First-principles data

[PBE0-D3(BJ)] gas-phase reaction SnH3(iBu) → SnH4 + Me2C=CH2 (remark: not checked against measurements): one-step activation enthalpy at 298 K = 300.8 kJ/mol, STS − S_reactants at 298 K and 1 bar, single step = -12 J/(mol K)